Computed values

With transition-state theory on RPBE//r2SCAN+rVV10, we obtain for the reaction O-VOCl2* + H2O → O-VCl2(OH)2* (addition across a double bond; following O-H* + VOCl3 → O-VOCl2* + HCl; the grafted V is bonded to one O of the surface) on α-cristobalite SiO2(101) with 4.9 single Si-OH groups per nm² (1.63 nm² cell) (remark: not checked against measurements) a log10 of the rate constant of crossing the barrier in s⁻¹ (from the adsorbed state, 300 °C) of -0.2 and a log10 of the rate constant of crossing the barrier in s⁻¹ (from the adsorbed state, 400 °C) of 1.4.